compound  space group  system  theory  remark  ω_max(Γ) [cm^-1]
Ag2SrI4  C2/m  -  PET-OMat-S+D3(BJ) (machine-learned potential)  without LO-TO splitting  135
LiIrSe2  R-3m  keeping the LiIrS2 lattice  MACE-MPA-0 (machine-learned potential)  without LO-TO splitting  266
Mg2RuGa3  R-3m  -2% (0001) biaxial strain  r2SCAN meta-GGA  without LO-TO splitting  331
Pb3SiGe4  R3m  -  r2SCAN meta-GGA  without LO-TO splitting  408